At the RPBE//r2SCAN+rVV10 level, the reaction Hf* + 4 F* + H(Me2amd)(g) → Hf vacancy + HfF3(Me2amd)(g) + HF(g) (Me2amd = N,N'-dimethylacetamidinate) at a top Hf atom (originally bonded to 5 F and 1 O) on amorphous HfO$_{2}$ film surface carrying 6.7 fluorine atoms per nm² (lateral cell area of 1.19 nm²) (remark: r2SCAN+rVV10 missed its lab check on which materials etch; one patch of a glass that a learned potential made; the surface is metastable, as it has a lower form) shows an overall reaction energy, normalised to the number of atoms removed of 1.97 eV.
At the HSE06 ΔSCF on r2SCAN geometries level, a Ga atom (with a share of the trapped electrons; neighbours O at 1.85, 1.87 and 1.90 Å; nearest metal In at 2.65 Å; 1.79 Å from the defect) at an O vacancy (charge 0; the missing O was bonded to 3 In and 1 Ga; nearest metals In at 1.7 Å, Ga at 1.8 Å, In at 2.4 Å, In at 2.6 Å and Zn at 3.3 Å) in amorphous InGaZnO4 of low density (5.53 g/cm³) (remark: not checked against measurements; a learned potential made the glass) shows a Ga 2p binding energy relative to the average for gallium in the defect-free film of -0.66 eV.
According to rev-vdW-DF2, the reaction IrH(PF3)4(g) + 10 Al(CH3)2Cl(g) + 13 H2(g) → IrAl(s) + 5 Al(CH3)Cl2(g) + 4 AlF3(g) + 15 CH4(g) + 4 PH3(g) (remark: this method missed its lab check, putting depositions too far uphill) has a ΔE$_{elec}$ of reaction of -18.25 eV, a free energy change of the reaction at 200 °C, 1 bar of each gas of -19.02 eV, a free energy change of the reaction at 300 °C, 1 bar of each gas of -19.41 eV and a free energy change of the reaction at 400 °C, 1 bar of each gas of -19.74 eV.
According to HSE06-D3//r2SCAN+rVV10, ZrBr$_{4}$ on hydroxylated α-cristobalite SiO$_{2}$(101) with 4.9 Q3 silanols per nm² (undissociated, 0.61 molecules/nm²) (remark: the same calculation in r2SCAN+rVV10 missed its lab check) has an energy of adsorption, negative when adsorption is favorable of -1.25 eV.
At the ωB97M-V//PBE0-D3(BJ) level, the gas-phase reaction RhI3 → RhI2 + I (remark: not checked against measurements; unsure, as CCSD(T) disagrees; a ground state's spin is unsure) shows a bond dissociation enthalpy, ΔH_298 of 144.5 kJ mol⁻¹, a reaction Gibbs energy, Δ$_{r}$G, at T = 298 K and p = 1 bar of 106 kJ mol⁻¹, a reaction Gibbs energy, Δ$_{r}$G, at T = 500 K and p = 1 bar of 79 kJ mol⁻¹ and a reaction Gibbs energy, Δ$_{r}$G, at T = 700 K and p = 1 bar of 52 kJ mol⁻¹.
At the rev-vdW-DF2 level, the reaction Ir(MeCp)(chd)* → Ir(cyclo[CH2CHCHCHCHCH])(MeCp)* + H* on Ir(111) precovered with 5.0 O per nm² (1.61 nm² cell, chd: 1,3-cyclohexadiene) (remark: this method missed its lab check on clean surfaces' barriers) shows an activation energy from the adsorbed reactant of 0.39 eV and a difference in gas-referenced transition-state energy between the covered and clean surfaces (covered − clean) of -0.30 eV.
According to HSE06+D3(BJ)//r2SCAN+rVV10, Cu_6 on H-terminated Si(100)-(2×1), one H per dimer atom (putative global minimum, unreacted with the surface) (remark: the same calculation in r2SCAN+rVV10 missed its lab check; an atom lies within the surface; includes the cost of raising sunken adatoms to the surface; rests on an intact structure that is metastable against reacting with the surface) has an energy per atom to break the cluster up completely into isolated adatoms on the surface of 0.68 eV.
According to transition-state theory on optB88-vdW//r2SCAN+rVV10, (cyclopentadienyl)tris(dimethylamido)hafnium adsorbed on a full inhibitor layer of HCOOH (bound by HCOOH → CHO2* + ½ H2; 7.6 per nm²), less one molecule per cell, on clean Ru(0001) (in-plane cell area 1.57 nm², pressure of the gas 10 Pa) (remark: not checked against measurements; with estimated vibrations) has a log10 of the equilibrium fractional coverage by the intact molecule at 250 °C, ignoring reactions of -4.6.
According to PBE0-D3(BJ)//ωB97X-D3(BJ), the gas-phase formation of Ir(SiH$_{3}$)(CO)$_{4}$ and H$_{2}$ from IrH(CO)$_{4}$ and SiH$_{4}$ by silylation (remark: not checked against measurements) has an enthalpy of activation at 298 K (singlet pathway, from separated reactants) of 215.6 kJ mol⁻¹.
According to PBE0-D3(BJ) on r2SCAN+rVV10 geometries, one NH3 molecule in a-SiO$_{2}$ with OH:Si = 1:6 (Si$_{36}$O$_{75}$H$_{6}$ cell) (at the migration bottleneck of one glass model, inside a ring with 10 Si and 10 O members, centred 2.37 Å from the nearest atom before gas insertion, tightest contact 1.88 Å from guest H to host O) (remark: not checked against measurements; the glass is a bond-switching model; a lower path may be missing) has an activation energy for permeation, from the gas phase to the top of the easiest path through the glass of 0.26 eV and an overall diffusion barrier along the optimal minimum-energy path (MEP) through the glass, referenced to the lowest-energy site of 0.94 eV.
According to LC-ωPBE + transition-state theory with a kT/h prefactor, a Si dangling bond with three C back bonds near the interface of SiO$_{2}$ on 4H-SiC{0001} polar faces (0.8 Å into the 4H-SiC from interface 1, the Si face, (0001), of 4H-SiC against SiO2, total charge 0, reaction: Si• + H2 → Si-H + H) (remark: one path at one site in one model; the released atom ends up bonded, not free; the same calculation in HSE06 missed its lab check) has a lg(k$_{f}$/s⁻¹), ZPE-corrected, at 125 °C of 0.3, a lg(k$_{f}$/s⁻¹), ZPE-corrected, at 400 °C of 5.7, a log10 of the ZPE-corrected reverse rate constant in s⁻¹ at 125 °C of -16.2 and a log10 of the ZPE-corrected reverse rate constant in s⁻¹ at 400 °C of -4.1.
At the r2SCAN+rVV10 level, the band of the antisymmetric N-H stretch of weakly hydrogen-bonded NH2 bonded to Si (2 modes per cell) at the reacting site before the step N-H* + SiMe3Cl → N-SiMe2Cl* + CH4 on β-Si$_{3}$N$_{4}$(0001) covered with NH$_{2}$ (6.0 nm⁻²) and NH (6.0 nm⁻²) (lateral cell size 1.5 nm²) shows a mean bond distance of the stretching bonds of 1.011 Å, an interatomic force constant along the bond axis, from the Cartesian Hessian of 41.9 eV/Å² and a d(H···N) of 2.24 Å.
At the B2GP-PLYP-D3(BJ)//ωB97X-D3(BJ) level, the polar dissociation of an isolated Al(NCO)$_{3}$ molecule to Al(NCO)$_{2}$⁺ and NCO⁻ by electron impact (remark: not checked against measurements) shows a thermodynamic energy threshold E$_{thr}$ at 0 K of 9.40 eV.
At the LAK + Landauer transport level, the fcc Ir(111) / 1 atomic plane of bcc Ta(110) / fcc Ir(111) junction (written from the bottom layer up, lattice-matched with 6:5:6 surface cells, strains up to 0.9%, close-packed rows misoriented by 19° at the lower interface and 19° at the upper, upper lead in the same crystal orientation as the lower) (remark: the same calculation in r2SCAN missed its lab check on sharp joins of pure metals; an idealized interface) shows a resistance–area product (RA) of 1.05 fΩ m², an average probability of electron reflection of 66.2 % and a Landauer conductance per unit cross-sectional area of 0.6285 ×10¹⁵ S/m².
At the transition-state theory on optB88-vdW//r2SCAN+rVV10 (no better than guessing on published processes) level, the initial uptake of MoOCl4 after the inhibitor bis(dimethylamino)dimethylsilane (100 Pa; a layer with a one-molecule gap in each cell wherever it stays) on bare TiN(100) vs. amorphous SiO$_{2}$ (4.1 OH nm⁻²) (under 10 Pa of precursor) (remark: r2SCAN+rVV10 missed its lab check on sticking probabilities; first steps on ideal surfaces, not a film's selectivity; one patch of a glass that a learned potential made; the slab has a lower form; this approach missed its lab check on selectivity) shows a base-10 logarithm of the TiN(100)-to-SiO$_{2}$ uptake rate ratio at 250 °C of 4.8.
At the LAK on r2SCAN geometries level, an O atom (bonded to 1 Ga and 3 Zn; 2.88 Å from the defect) at an O vacancy holding one H (charge -1; as H on metal; the missing O was bonded to 2 Ga and 2 Zn; nearest metals Ga at 1.5 Å, Ga at 1.6 Å, Zn at 1.9 Å, Zn at 2.4 Å and Zn at 2.9 Å) in amorphous gallium-zinc oxide (1:1 Ga:Zn) (remark: such values missed their lab check; a learned potential made the glass; metals trap two of the electrons, and in HSE06 such forms are almost never as stable as charge +1) shows a C_Q(¹⁷O) of 3.67 MHz.
At the binary-encounter-Bethe (BEB) theory on Hartree-Fock orbitals with an ωB97M-V threshold level, gaseous CuCl(PH3) (name: chloro(phosphine)copper) (remark: not checked against measurements; Hartree-Fock's electronic state may differ from DFT's) shows an electron-impact ionisation rate coefficient for Maxwellian electrons at kT = 2 eV of 4e-16 m³/s, an electron-impact ionisation rate coefficient for Maxwellian electrons at kT = 3 eV of 2.8e-15 m³/s, an electron-impact ionisation rate coefficient for Maxwellian electrons at kT = 5 eV of 1.6e-14 m³/s and an electron-impact ionisation rate coefficient for Maxwellian electrons at kT = 10 eV of 7.5e-14 m³/s.
At the r2SCAN level, an Sb atom dissolved interstitially in amorphous Si$_{2}$N$_{2}$O (q = -1 e, Fermi level in mid-gap, arithmetic mean over the global-minimum sites of the cells) (remark: not checked against measurements; a learned potential made the glass; the guest binds to a flaw of the glass in some cells; the glass settled further in some cells) shows a dissolution energy relative to bulk Sb of 2.81 eV and a solution energy relative to an isolated Sb atom of 0.27 eV.
At the r2SCAN-D4//ωB97X-D3(BJ) level, the gas-phase dissociative electron attachment e⁻ + AlF3(NHMe2) → AlF2(NHMe2) + F⁻ (remark: not checked against measurements) shows a thermodynamic energy threshold E$_{thr}$ at 0 K of 3.75 eV.
According to B3LYP-D4/C-PCM, the first intermediate in the aqueous cleavage of the Si-Ge bond of SiH(SiH3)2-GeH3 (a cluster model of SiGe) by F⁻ (3 further explicit waters, etchant at 1 mol/L, associative path; at this point: adduct) has a Si–Ge distance to the leaving group of 2.536 Å, a new-bond length d(Si–F) of 1.952 Å and a ∠(new ligand–central atom–leaving group) of 176 deg.
According to HISS, an O dangling bond (backed by one Si) with added H near the interface of SiO2 on Si(001) (model 4) (7.4 Å into the a-SiO$_{2}$ from interface 1) (remark: one site in one model; a lower structure may be missing; the same calculation in HSE06 missed its lab check) has a H binding energy at fixed charge state q = 0 (free-atom reference, positive = bound) of 5.56 eV, a binding energy relative to an isolated H atom with the Fermi level at the Si valence band maximum (positive = bound) of 5.56 eV, a hydrogen binding energy referenced to the free atom for a Fermi level in the middle of the silicon band gap (positive when bound) of 5.16 eV and a dissociation energy to release a free H atom with the Fermi level at the CBM of Si (positive if bound) of 4.46 eV.
At the r2SCAN-D4/SMD//B3LYP-D4 with 12 explicit outer waters level, the displacement of 2 H$_{2}$O from [Ru(H$_{2}$O)$_{6}$]²⁺(aq) by C$_{2}$H$_{8}$N$_{2}$(aq) to form [Ru(C$_{2}$H$_{8}$N$_{2}$)(H$_{2}$O)$_{4}$]²⁺(aq) (ligand, in any protonation state: ethylenediamine) (remark: the same calculation in ωB97M-V/SMD missed its lab check; the method's mean absolute error on like measurements is 1.9 log units; a structure keeps a stray imaginary mode) shows a log K for binding at 25 °C of 19.6.
At the PBEsol ΔSCF on r2SCAN+rVV10 geometries level, a Co atom (in C10H9Co2O4; bonded to 4 C and Co, and to 2 Al and 2 Ru of the surface) of reacted dicobalt hexacarbonyl tert-butylacetylene (split into C10H9Co2O4 (on Al and Ru), 2 × CO (on Ru) and H (on Ru)) on clean (110) surface of RuAl (adsorption density 1.00 nm⁻²) (remark: its lab check passed, but had no case like this; its calibration, in a metal, may not carry over; other products may be lower; less sure for a transition metal in a compound) shows a BE(Co 2p3/2) relative to the Fermi edge with single-line experimental calibration of 779.04 eV.
At the ωB97M-V//ωB97X-D3(BJ) level, the gas-phase dissociation Mo(O)EtCl⁺ → Mo(O)Et + Cl⁺ (remark: not checked against measurements) shows a dissociation energy (T = 0 K) of 10.08 eV.
According to B3LYP-D4/C-PCM, the Si-Si bond-breaking attack of OH⁻(aq) on the Si(SiH$_{3}$)(OH)$_{2}$-SiH$_{3}$ cluster model of silicon (3 added explicit waters, c(etchant) = 1 mol/L, along the associative path) (remark: this method missed its lab check) has a Gibbs free energy at 25 °C of the upper point relative to the lower point (points taken from the ωB97M-V barrier) of 57.9 kJ mol⁻¹.
At the ωB97X-D3(BJ) level, the transition state of the gas-phase oxidative addition WCp2 + HCl → WHCp2Cl (S = 0 pathway) shows an abs(ν$_{imag}$) of 465 cm^-1 and a net Hirshfeld charge on the first reactant moiety of -0.21 e.
According to HSE06 (relaxed in HSE06), substitutional Cl on the O site in amorphous In-Zn-O (In:Zn = 1:1) (O site with Zn–O = 1.93 Å and In–O = 2.11, 2.13, 2.62 Å before defect formation) (remark: a learned potential made the glass; not checked against measurements; one site in one model; includes a lasting rearrangement of the glass) has an O-vacancy filling reaction energy vs. ½Cl$_{2}$ (q$_{empty}$ = 0, q$_{filled}$ = +1, E$_{F}$ at CBM, favorable below zero) of -2.48 eV and an O-vacancy filling reaction energy vs. ½Cl$_{2}$ (q$_{empty}$ = +2, q$_{filled}$ = +1, E$_{F}$ at CBM, favorable below zero) of -2.48 eV.
At the ωB97M-V//ωB97X-D3(BJ) level, gaseous i-Si4H10 (name: isotetrasilane) (remark: not checked against measurements) shows an adiabatic electron affinity EA_ad of 0.04 eV and a VDE (anion) of 1.15 eV.
At the r2SCAN level, ZnO (P63mc) at a doping level of 1.2×10²¹ cm⁻³ (2.78% substitution of Zn by Ca) (periodic neutral impurities, r2SCAN lattice of the undoped host, spin-orbit coupling neglected) (remark: not checked against measurements) shows a ratio of free-carrier concentration in the host bands to dopant concentration of 0.00.
According to RPBE-D3(0) on r2SCAN+rVV10 geometries, one Ne atom on free-standing monolayer h-BN with a single N vacancy (the relaxed defect's two sides differ, and one is called the upper, in its physisorption well on the upper side) has a total magnetic moment of 1 μ_B.
At the r2SCAN + T-matrix and Boltzmann transport level, a substitutional erbium impurity at the carbon site in β-silicon carbide (charge +3, Er relaxed off the site, like an interstitial beside a vacancy, no free-carrier scattering, 1e20 defects/cm³, 300 K, relaxation-time approximation) (remark: this method missed its lab check on dopants that give free carriers; the defect's scattering is probably a little low; may not be converged in the phonon mesh) shows a cut-off frequency below which phonon modes account for 50% of the lattice heat conduction of 4.5 THz and a phonon mean-free-path threshold below which 50% of heat conduction occurs of 120 nm.
According to r2SCAN+rVV10//rev-vdW-DF2, the reaction SiCl* + H* → HCl* + Si* on Si-terminated C49-TiSi2(021) (axes a < c < b) (remark: the same calculation in rev-vdW-DF2 missed its lab check) has an activation energy relative to the separately adsorbed reactants of 1.95 eV.